gaseous Ni(C2H4)(CO)2, name: dicarbonyl(ethylene)nickel by binary-encounter-Bethe (BEB) theory on Hartree-Fock orbitals with an ωB97M-V threshold (remark: not checked against measurements; its ionization threshold is unsure; Hartree-Fock's electronic state may differ from DFT's) → peak total electron-impact ionisation cross-section 12.8 Å², electron energy at the ionization cross section maximum 100 eV
gaseous Cu(acac)(OH2), name: (acetylacetonato)(aqua)copper by binary-encounter-Bethe (BEB) theory on Hartree-Fock orbitals with an ωB97M-V threshold (remark: not checked against measurements; its ionization threshold is unsure; Hartree-Fock's electronic state may differ from DFT's) → peak total electron-impact ionisation cross-section 19.1 Å², electron energy at the ionization cross section maximum 92 eV
gaseous PdCp, name: (cyclopentadienyl)palladium by binary-encounter-Bethe (BEB) theory on Hartree-Fock orbitals with an ωB97M-V threshold (remark: not checked against measurements; Hartree-Fock's electronic state may differ from DFT's; a structure keeps a stray imaginary mode) → peak total electron-impact ionisation cross-section 17.1 Å², electron energy at the ionization cross section maximum 74 eV
gaseous SiH3(NEtMe), name: (ethylmethylamino)silane by binary-encounter-Bethe (BEB) theory on Hartree-Fock orbitals with an ωB97M-V threshold (remark: not checked against measurements) → peak total electron-impact ionisation cross-section 14.4 Å², electron energy at the ionization cross section maximum 72 eV
gaseous F3NO, name: trifluoramine oxide by binary-encounter-Bethe (BEB) theory on Hartree-Fock orbitals with an ωB97M-V threshold (remark: not checked against measurements) → peak total electron-impact ionisation cross-section 5.54 Å², electron energy at the ionization cross section maximum 125 eV
gaseous NiCp(allyl), name: (allyl)(cyclopentadienyl)nickel by binary-encounter-Bethe (BEB) theory on Hartree-Fock orbitals with an ωB97M-V threshold (remark: not checked against measurements; its ionization threshold is unsure; Hartree-Fock's electronic state may differ from DFT's) → peak total electron-impact ionisation cross-section 20.0 Å², electron energy at the ionization cross section maximum 82 eV
gaseous Rh(CO)2, name: dicarbonylrhodium by binary-encounter-Bethe (BEB) theory on Hartree-Fock orbitals with an ωB97M-V threshold (remark: not checked against measurements; its ionization threshold is unsure; Hartree-Fock's electronic state may differ from DFT's) → peak total electron-impact ionisation cross-section 11.1 Å², electron energy at the ionization cross section maximum 88 eV
gaseous IrH(chd), name: (1,3-cyclohexadiene)hydridoiridium by binary-encounter-Bethe (BEB) theory on Hartree-Fock orbitals with an ωB97M-V threshold (remark: not checked against measurements; Hartree-Fock's electronic state may differ from DFT's) → peak total electron-impact ionisation cross-section 20.9 Å², electron energy at the ionization cross section maximum 72 eV
gaseous VOCl, name: chlorooxovanadium by binary-encounter-Bethe (BEB) theory on Hartree-Fock orbitals with an ωB97M-V threshold (remark: not checked against measurements; Hartree-Fock's electronic state may differ from DFT's) → peak total electron-impact ionisation cross-section 7.75 Å², electron energy at the ionization cross section maximum 82 eV
gaseous Sb(SiH3)3, name: tris(silyl)antimony by binary-encounter-Bethe (BEB) theory on Hartree-Fock orbitals with an ωB97M-V threshold (remark: not checked against measurements) → peak total electron-impact ionisation cross-section 18.1 Å², electron energy at the ionization cross section maximum 56 eV
gaseous ScMe3, name: trimethylscandium by binary-encounter-Bethe (BEB) theory on Hartree-Fock orbitals with an ωB97M-V threshold (remark: not checked against measurements; Hartree-Fock's electronic state may differ from DFT's) → peak total electron-impact ionisation cross-section 13.9 Å², electron energy at the ionization cross section maximum 68 eV
gaseous Zr(OtBu)3, name: tris(tert-butoxo)zirconium by binary-encounter-Bethe (BEB) theory on Hartree-Fock orbitals with an ωB97M-V threshold (remark: not checked against measurements; Hartree-Fock's electronic state may differ from DFT's) → peak total electron-impact ionisation cross-section 39.9 Å², electron energy at the ionization cross section maximum 79 eV
gaseous OiPr, name: isopropoxyl radical by binary-encounter-Bethe (BEB) theory on Hartree-Fock orbitals with an ωB97M-V threshold → peak total electron-impact ionisation cross-section 8.92 Å²
gaseous AlMe2(OtBu), name: (tert-butoxo)dimethylaluminium by binary-encounter-Bethe (BEB) theory on Hartree-Fock orbitals with an ωB97M-V threshold (remark: not checked against measurements) → peak total electron-impact ionisation cross-section 20.6 Å², electron energy at the ionization cross section maximum 76 eV
gaseous BCl(NMe2), name: chloro(dimethylamido)boron by binary-encounter-Bethe (BEB) theory on Hartree-Fock orbitals with an ωB97M-V threshold (remark: not checked against measurements) → peak total electron-impact ionisation cross-section 12.3 Å², electron energy at the ionization cross section maximum 74 eV
gaseous SiH2MeCl, name: chloro(methyl)silane by binary-encounter-Bethe (BEB) theory on Hartree-Fock orbitals with an ωB97M-V threshold (remark: not checked against measurements) → peak total electron-impact ionisation cross-section 9.74 Å², electron energy at the ionization cross section maximum 69 eV
gaseous Si(OMe)3(StBu), name: (tert-butanethiolato)trimethoxysilane by binary-encounter-Bethe (BEB) theory on Hartree-Fock orbitals with an ωB97M-V threshold (remark: not checked against measurements) → peak total electron-impact ionisation cross-section 28.7 Å², electron energy at the ionization cross section maximum 78 eV
gaseous Al(EtCp)Me2, name: (ethylcyclopentadienyl)dimethylaluminium by binary-encounter-Bethe (BEB) theory on Hartree-Fock orbitals with an ωB97M-V threshold (remark: not checked against measurements) → peak total electron-impact ionisation cross-section 24.7 Å², electron energy at the ionization cross section maximum 72 eV
gaseous SnH2Br2, name: dibromodihydridotin by binary-encounter-Bethe (BEB) theory on Hartree-Fock orbitals with an ωB97M-V threshold (remark: not checked against measurements) → peak total electron-impact ionisation cross-section 12.5 Å², electron energy at the ionization cross section maximum 60 eV
gaseous SeO2, name: selenium dioxide by binary-encounter-Bethe (BEB) theory on Hartree-Fock orbitals with an ωB97M-V threshold (remark: not checked against measurements) → peak total electron-impact ionisation cross-section 5.82 Å², electron energy at the ionization cross section maximum 90 eV
gaseous CuCl(NCMe), name: (acetonitrile)chlorocopper by binary-encounter-Bethe (BEB) theory on Hartree-Fock orbitals with an ωB97M-V threshold (remark: not checked against measurements; its ionization threshold is unsure; Hartree-Fock's electronic state may differ from DFT's) → peak total electron-impact ionisation cross-section 12.1 Å², electron energy at the ionization cross section maximum 87 eV
gaseous Ga(allyl), name: (allyl)gallium by binary-encounter-Bethe (BEB) theory on Hartree-Fock orbitals with an ωB97M-V threshold (remark: not checked against measurements) → peak total electron-impact ionisation cross-section 11.1 Å², electron energy at the ionization cross section maximum 68 eV
gaseous NF2, name: nitrogen difluoride by binary-encounter-Bethe (BEB) theory on Hartree-Fock orbitals with an ωB97M-V threshold (remark: not checked against measurements) → peak total electron-impact ionisation cross-section 3.49 Å², electron energy at the ionization cross section maximum 122 eV
gaseous MoCl5(OMe2), name: pentachloro(dimethyl ether)molybdenum by binary-encounter-Bethe (BEB) theory on Hartree-Fock orbitals with an ωB97M-V threshold (remark: not checked against measurements; its ionization threshold is unsure; Hartree-Fock's electronic state may differ from DFT's) → peak total electron-impact ionisation cross-section 26.0 Å², electron energy at the ionization cross section maximum 75 eV
gaseous Nb(SH)4, name: tetrakis(sulfanyl)niobium by binary-encounter-Bethe (BEB) theory on Hartree-Fock orbitals with an ωB97M-V threshold (remark: not checked against measurements; Hartree-Fock's electronic state may differ from DFT's) → peak total electron-impact ionisation cross-section 19.8 Å², electron energy at the ionization cross section maximum 64 eV
gaseous MnI3, name: manganese triiodide by binary-encounter-Bethe (BEB) theory on Hartree-Fock orbitals with an ωB97M-V threshold (remark: not checked against measurements; its ionization threshold is unsure; Hartree-Fock's electronic state may differ from DFT's; spin-contaminated) → peak total electron-impact ionisation cross-section 18.0 Å², electron energy at the ionization cross section maximum 56 eV
gaseous RuI2, name: ruthenium diiodide by binary-encounter-Bethe (BEB) theory on Hartree-Fock orbitals with an ωB97M-V threshold (remark: not checked against measurements; its ionization threshold is unsure; Hartree-Fock's electronic state may differ from DFT's) → peak total electron-impact ionisation cross-section 14.9 Å², electron energy at the ionization cross section maximum 56 eV
gaseous SeCl, name: selenium monochloride by binary-encounter-Bethe (BEB) theory on Hartree-Fock orbitals with an ωB97M-V threshold (remark: not checked against measurements) → peak total electron-impact ionisation cross-section 7.18 Å², electron energy at the ionization cross section maximum 64 eV
gaseous CHFI2, name: fluorodiiodomethane by binary-encounter-Bethe (BEB) theory on Hartree-Fock orbitals with an ωB97M-V threshold (remark: not checked against measurements) → peak total electron-impact ionisation cross-section 12.7 Å², electron energy at the ionization cross section maximum 63 eV
gaseous As(OMe), name: methoxoarsenic by binary-encounter-Bethe (BEB) theory on Hartree-Fock orbitals with an ωB97M-V threshold (remark: not checked against measurements) → peak total electron-impact ionisation cross-section 7.99 Å², electron energy at the ionization cross section maximum 72 eV
gaseous AlCl2, name: aluminium dichloride by binary-encounter-Bethe (BEB) theory on Hartree-Fock orbitals with an ωB97M-V threshold (remark: not checked against measurements) → peak total electron-impact ionisation cross-section 9.18 Å², electron energy at the ionization cross section maximum 64 eV
gaseous Fe(C2Me2)(CO)3, name: (2-butyne)tricarbonyliron by binary-encounter-Bethe (BEB) theory on Hartree-Fock orbitals with an ωB97M-V threshold (remark: not checked against measurements; its ionization threshold is unsure; Hartree-Fock's electronic state may differ from DFT's) → peak total electron-impact ionisation cross-section 19.8 Å², electron energy at the ionization cross section maximum 90 eV